Simulation summary

At the MACE-MPA-0 (machine-learned potential) level, Y6MnSn2 in P-62m, no. 189 shows a V/N of 28 Å3/atom.
At the PET-MAD-S 1.6 (machine-learned potential) level, the V_La[0] defect in LaPt in Cmcm, no. 63 (24-atom cell, La-rich) shows a formation enthalpy of 3.3 eV.
According to r2SCAN meta-GGA, the (001) face of Nb2W in I4/mmm, no. 139 (9.7 Å film) has an average distance from each atom to its closest neighbor of 2.745 Å, a film thickness t from the outermost nuclear positions of 7.956 Å and a shortest interatomic contact of 2.722 Å.
According to r2SCAN meta-GGA, the S_Br defect (site 2 of 5) in CsHf2Br9 in P2/c, no. 13 (1 in 36) has a substitution energy E_sub of 2.4 eV.
According to PET-MAD-S 1.6 (machine-learned potential), TiVSn in I4/mmm, no. 139 has a lowest Γ-point phonon frequency excluding acoustic modes (imaginary reported as negative) of 89.59 cm-1.
At the DFT (PBEsol) level, the V_Sn[0] defect (next to 3 Ge and 1 Sn) in Sn2Ge5C in Pm, no. 6 (32-atom cell) shows a mean density of states in a window of roughly ±0.4 eV centred on E_F of 0.266 states/eV per atom.
According to TASK, the (110) face of fluorite NpO2 (9.4 Å film) (remark: doubtful) has a work function Φ of 2.3 eV.
According to rMS-RPBEl, La4Fe2AlGaC2 in I4/mmm, no. 139 (remark: doubtful: the cell and its end members may not have kept one structure) has a La2FeGaC–La2FeAlC mixing energy (P4/mmm endmembers as reference) of 1.566 meV per atom.